{"compound": "interstitial nitrogen impurity at the (110) twin plane of NiSi (MnP prototype)", "system": "solute concentration per unit boundary area: 1.47 nm⁻²", "method": "r2SCAN", "remark": "not checked against measurements", "segregation energy from the same sort of site in bulk NiSi (negative if bound) (most stable site) [eV]": -0.49}